Calculated properties

| Compound | Space group | Functional | Average nearest-neighbor distance around Zn (CN = 4) [Å] |
|---|---|---|---|
| MgO5Zn4 | Cm, no. 8 | DFT (PBEsol) | 1.976 |